Simulation summary

ordered GaAs$_{0.5}$Sb$_{0.5}$ (Pmn2$_1$), Si substitutional on Ga (next to 1 As and 3 Sb), 1 in 16 | r²SCAN-L | computed E$_{LUMO}$ − E$_{HOMO}$: 0.000 eV
Cs$_2$Sb$_2$Al$_2$O$_7$ (P$\bar{3}$m1), K substitutional on Cs, 1 in 6 | PBEsol+D3 (remark: doubtful: it includes the strain energy of another functional's geometry) | energy of substitution: 0.30 eV
VNi$_2$Te$_3$ (P2$_1$/m), 2D sheet, 2 layers | DFT-r2SCAN | average DOS within approximately ±0.2 eV of the Fermi level: 0.562 states/eV per atom
Bi3SbSe6 (P21/m), (010) surface, 4.1 Å film | DFT-PBEsol | computed direct band gap: 1.433 eV
SrCa$_2$Au$_3$ (P4/mmm), (110)-oriented surface, 5.1 Å film | r²SCAN+SOC | WF: 2.51 eV
Pb$_7$S$_3$Se$_4$ (C2/m), I substitutional on S (site 2 of 2), 1 in 9 | DFT-HSE06 | computed widest band gap in the vicinity of the Fermi level: 0.790 eV | computed E$_{LUMO}$ − E$_{HOMO}$: 0.000 eV
ordered Zr$_{0.5}$Ti$_{1.5}$Ge (I4mm) | BEEF-vdW (remark: doubtful: it includes the strain energy of another functional's geometry) | enthalpy of formation: -0.61 eV/atom
Au7Ag3Sn2 (P2/m), Bi substituting for Sn, 1 in 4 | DFT (LDA) (remark: doubtful: it includes the strain energy of another functional's geometry) | energy of substitution: 0.49 eV